LaCrAs2(11-20) in R-3m, No. 166, t_film = 8.0 Å by PBEsol => electronic DOS in a window of about ±0.2 eV centered on the Fermi energy 0.489 states/eV per atom, near-EF spin polarization 22.53 %, maximum site-projected spin moment 2.885 μB
YSiGeTaO8 in I-4m2 by MACE-MPA-0 (machine-learned potential) => elastic modulus C44 52.45 GPa, maximum phonon frequency at Γ (simulation cell) 859.9 cm^-1, Poisson's ratio from the Hill-averaged bulk and shear moduli 0.328, polycrystalline P-wave velocity 6.857 km s⁻¹, aggregate shear-wave velocity VS 3.473 km s⁻¹, θD from the mean sound velocity 507.4 K